VBO4 (space group #13) by r2SCAN+U, harmonic → mean frequency of V's vibrations by r2SCAN+U 430 cm⁻¹